Task: estimate the PET-OMat-S (machine-learned potential) result for monoclinic Ni₂Co₂GeSi₃ (#6) (remark: doubtful: the cell and its end members may not have kept one structure).
Answer: energy of mixing ΔE_mix (reference states: Ni₄GeSi₃ and Co₄GeSi₃, both in space group Pm) -12.47 meV atom⁻¹